a-SiCN:H with 39 at.% H (modeled as Si₃₆N₂₂C₂₈H₅₄), reaction Si-C + HCl → Si-Cl + H-C of one molecule with one Si-C bond, at one 1.85 Å bond picked as typical, with the attacked Si bonded to 1 H, 1 N and 2 C, and the leaving C to 1 H and 3 Si at angles of 106°, 110° and 116° to the bond
functional: transition-state theory on r2SCAN+rVV10
remark: not checked against measurements; the glass is a bond-switching model; may be several orders of magnitude too high; the highest of 2 saddles; rough, as the saddle's unstable mode wasn't resolved; no tunnelling or back reaction
log₁₀ k (k in s⁻¹, from the reactant complex, 25 °C): -26.6
log10 per-bond rate (s⁻¹, equilibrated with 1 bar of gas, 25 °C): -30.4

the gas-phase reaction CH2CHCHCCH2 → CH2CCHCCH + H2
functional: transition-state theory on ωB97M(2)//PBE0-D3(BJ) with Lindemann falloff
remark: the same calculation in ωB97M-V missed its lab check on main-group rates
log10 of the first-order rate constant in s⁻¹ at 300 °C under 100 Pa of N₂: -19.5

gas-phase reaction Mo((CH3)3CN)2(N(CH3)2)2 → Mo((CH3)3CN)2(CH3NCH2) + HN(CH3)2
functional: transition-state theory on ωB97M(2)//PBE0-D3(BJ) with Lindemann falloff
remark: the same calculation in ωB97M-V missed its lab check on main-group rates; the saddle lies below the separated products
log10 of the first-order rate constant in s⁻¹ at 300 °C under 100 Pa of N₂: -3.0

gas-phase reaction Ti(N(CH3)2)3Cp → Ti(CH3NCH2)(N(CH3)2)Cp + HN(CH3)2
functional: transition-state theory on PBE0-D3(BJ) with Lindemann falloff
remark: the same calculation in ωB97M-V missed its lab check on main-group rates; the saddle lies below the separated products
log10 of the first-order rate constant in s⁻¹ at 300 °C under 100 Pa of N₂: 2.1

H migration at Ir(111) (toward the bulk), the most weakly bound atom of an adsorbed layer of 15.5 H atoms/nm² (9 per cell), with the others left on the surface, from its most stable site up to 2.15 Å deep to that 2.15 to 4.3 Å deep, no tunneling
functional: rev-vdW-DF2 + harmonic transition-state theory
remark: not checked against measurements
lg(k/s⁻¹) at 200 °C: 6.7
lg(k/s⁻¹) at 300 °C: 7.8
lg(k/s⁻¹) at 400 °C: 8.6

Si-rich a-SiN:H with 13 at.% H (Si₅₂N₅₆H₁₆ model), reaction Si-Si + H2O → Si-OH + H-Si of one molecule with one Si-Si bond, at one 2.26 Å bond picked for a low transition state, with the attacked Si bonded to 3 N and 1 Si, and the leaving Si to 3 N and 1 Si at angles of 96°, 109° and 122° to the bond
functional: transition-state theory on r2SCAN+rVV10
remark: not checked against measurements; the glass is a bond-switching model; may be several orders of magnitude too high; the highest of 2 saddles; no tunnelling or back reaction
log₁₀ k (k in s⁻¹, from the reactant complex, 25 °C): -9.1
log10 per-bond rate (s⁻¹, equilibrated with 1 bar of gas, 25 °C): -9.1

inward diffusive transport of O at the mixed Ni–Si termination of NiSi(111), axes b < a < c, the most weakly bound atom of an adsorbed layer of 10.4 O atoms/nm² (8 per cell), with the others left on the surface, from its most stable site on the surface to that up to 2.15 Å deep
functional: BEEF-vdW + harmonic transition-state theory on rescaled rev-vdW-DF2 geometries and vibrations
remark: not checked against measurements; the layer reconstructs the surface, and other reconstructions may be lower; the saddle leads to a state with another adatom moved
lg(k/s⁻¹) at 200 °C: 0.0
lg(k/s⁻¹) at 300 °C: 2.3
lg(k/s⁻¹) at 400 °C: 3.9

gas-phase reaction Pt(MeCp)(CH3)3 → Pt(CH3)2 + cyclo[C(CH3)CHCH(CH3)CHCH]
functional: transition-state theory on CCSD(T)//PBE0-D3(BJ) with Lindemann falloff
remark: the same calculation in ωB97M-V missed its lab check on main-group rates
log10 of the first-order rate constant in s⁻¹ at 300 °C under 100 Pa of N₂: -4.5

gas-phase reaction Al(CH3CH(CH2)CH3)2(Me-amd) → Al(CH3NC(CH2)NCH3)(CH3CH(CH2)CH3) + CH3CH(CH3)CH3, Me-amd: N,N'-dimethylacetamidinate
functional: transition-state theory on r2SCAN-D4//PBE0-D3(BJ) with Lindemann falloff
remark: the same calculation in ωB97M-V missed its lab check on main-group rates
log10 of the first-order rate constant in s⁻¹ at 300 °C under 100 Pa of N₂: -9.8

near-surface O diffusion into the Si-terminated C54-TiSi₂(111) slab, axes a < b < c, 1.5 O atoms/nm², from its most stable site on the surface to that up to 2.15 Å deep
functional: rev-vdW-DF2 + harmonic transition-state theory
remark: not checked against measurements; the clean surface is partly reconstructed
lg(k/s⁻¹) at 200 °C: -5.9
lg(k/s⁻¹) at 300 °C: -2.6
lg(k/s⁻¹) at 400 °C: -0.3

migration of the H atom from a deeper site toward the Si-terminated (011) surface of PtSi, axes b < a < c, 1.3 H atoms/nm², from its most stable site up to 2.37 Å deep to that on the surface, no tunneling
functional: RPBE + harmonic transition-state theory on rescaled rev-vdW-DF2 geometries and vibrations
remark: not checked against measurements; a host atom moved far off its site
lg(k/s⁻¹) at 200 °C: 8.7
lg(k/s⁻¹) at 300 °C: 9.5
lg(k/s⁻¹) at 400 °C: 10.1

outward hopping of atomic O at the Rh(110) facet, 1.6 O atoms/nm², from its most stable site up to 2.15 Å deep to that on the surface
functional: rev-vdW-DF2 + harmonic transition-state theory
lg(k/s⁻¹) at 200 °C: 7.0
lg(k/s⁻¹) at 300 °C: 8.1
lg(k/s⁻¹) at 400 °C: 8.9